Computed values

crystal & space group & theory & volume [Å³ per atom] \\
\hline
HfTa2NbC4 & Pmm2 & r2SCAN-L & 11.5 \\